First-principles data

Calculations on the (010) surface of monoclinic Ge$_{4}$S$_{2}$SeTe (P2$_{1}$/m) (9.8 Å thick) with mBEEF yield a calculated smallest direct gap of 0.661 eV.
With GGA-PBEsol, we obtain for Hf substituting for In in rock-salt InP (Fm-3m) (25% Hf) a density of states within about 0.4 eV of the Fermi level of 0.289 states/eV per atom.
Calculations on the (010) surface of SrMg3SnN4 (Cm) (5.2 Å film) with r²SCAN yield a mean distance to the nearest neighbour of 2.077 Å, a distance between the film's outermost nuclei of 3.490 Å and a shortest distance between two atoms of 1.964 Å.
With r2SCAN+D3(BJ), we obtain for Br substituting for Se (site 3 of 4) in W3MoS2Se4Te2 (P3m1) (1 in 12) a lattice constant a of 3.325 Å, a lattice constant c of 26.31 Å, a mean distance from the doped site to its 3 nearest neighbours of 2.647 Å and a change in volume per atom of 0.269 %.
With r2SCAN+D3(BJ), we obtain for the (100) surface of tetragonal Y$_{4}$Ga$_{2}$O (I4/mmm) (6.7 Å thick) a density of states within about 0.2 eV of the Fermi level of 0.940 states/eV per atom.
With r²SCAN, we obtain for the (110) surface of tetragonal NbMo$_{2}$ (I4/mmm) (13.4 Å thick) a density of states within about 0.2 eV of the Fermi level of 0.636 states/eV per atom.
Calculations on monoclinic Hf$_{2}$Zr$_{3}$BN$_{4}$ (C2/m) with AM05 (remark: doubtful: it includes the strain energy of another functional's geometry) yield an energy of mixing from Hf5BN4 and Zr5BN4 in the I4/m structure of -0.241 meV/atom.
Calculations on a $\mathrm{S_{Te}}$ center (next to 3 Hf) in trigonal Hf$_{2}$TaSe$_{4}$Te$_{2}$ (P3m1) (substitution level 1/8) with r²SCAN yield a density of states within about 0.4 eV of the Fermi level of 0.294 states/eV per atom.
Calculations on NiPtAg4Cu10 (Pm) with HSE yield a density of states within about 0.4 eV of the Fermi level of 0.264 states/eV per atom.
With SevenNet-0 (machine-learned potential), we obtain for a neutral $\mathrm{V_{Au}}$ center in rhombohedral K$_{3}$AuSe$_{2}$ (R-3c) (relative to the pure elements, supercell of 24 atoms) a formation energy of 1.27 eV.
Calculations on the (11-20) surface of hexagonal InSn (P-6m2) (4.9 Å thick) with HSE (remark: doubtful: the cells may differ in a second way, such as a distortion that only some of them made, so their differences needn't come from the stated change) yield a work function of 3.96 eV.
Calculations on rhombohedral InAl$_{2}$B$_{2}$As$_{5}$ (R3m) with GGA-PBEsol (remark: without LO-TO splitting) yield a highest zone-center phonon frequency of 624 cm-1.
Calculations on a neutral $\mathrm{La_{i}}$ center in rhombohedral La$_{8}$As$_{5}$S$_{3}$ (R-3m) (32 atoms per supercell) with r2SCAN+D3(BJ)-ATM+SOC yield a density of states within about 0.4 eV of the Fermi level of 0.402 states/eV per atom.
With GGA-PBEsol, we obtain for the (010) surface of monoclinic Sc$_{5}$GaN$_{6}$ (C2/m) (4.7 Å thick) a surface energy of 3.16 J/m2.
With MS0, we obtain for a neutral H vacancy in Fr2PdH6 (Fm-3m) (36-atom cell) a net spin moment of the cell of 0.998 μB.
Calculations on the (110) surface of tetragonal MoRu$_{2}$Al (P4/mmm) (6.3 Å thick) with HSE yield a density of states within about 0.2 eV of the Fermi level of 0.589 states/eV per atom.
Calculations on Al substituting for Ga in Mg3Ga (Pmmn) (1 in 8) with GGA-PBEsol yield a substitution energy of 0.36 eV.
Calculations on KCuH2 (I-42d) with AM05 yield a volume of 13.4 Å³/atom.
Calculations on a neutral $\mathrm{V_{Cd}}$ center (site 2 of 5) in monoclinic PbCd$_{5}$S$_{2}$Se$_{4}$ (Cm) (36 atoms per supercell) with GGA-PBEsol yield a calculated widest gap near the Fermi level of 0.963 eV and a calculated gap between filled and empty levels of 0.963 eV.
Calculations on a (001)-cut slab of Ag$_{4}$Cu (approximately 11 Å in thickness, {103}-oriented with respect to the parent tetragonal axes) with DFT-LDA yield a density of states within about 0.2 eV of the Fermi level of 0.299 states/eV per atom.
With optB88-vdW+U, we obtain for a $\mathrm{Er_{Sr}}$ center in cubic perovskite strontium metasilicate (with 25% erbium) (remark: doubtful) a calculated widest gap near the Fermi level of 3.188 eV.
With r2SCAN+rVV10, we obtain for Be substituting for Ge in beta-Ge3N4 (P63/m) (1 in 18) (remark: doubtful: it includes the strain energy of another functional's geometry) a substitution energy of 1.42 eV.
With PET-MAD-S 1.6 (machine-learned potential), we obtain for the (101) surface of tetragonal Tl$_{2}$SeI$_{4}$ (I4/mmm) (17.6 Å thick) a surface energy of 0.08 J/m2.
Calculations on the (001) surface of orthorhombic TaV$_{2}$Si$_{6}$ (C222) (19.2 Å thick) with OFR2 yield a work function of 4.24 eV.